When the Be–C complex (BeB–CB) in h-BN (lattice parameters fixed at measured values, defect charge -1, total spin 1/2, approximate point group Cs) is calculated with PBEsol on HSE06 geometries, the total spin population on the B atoms is 0.43 electrons, the total spin population on the Be atoms is 0.01 electrons, the total spin population on the C atoms is 0.40 electrons and the total spin population on the N atoms is 0.16 electrons.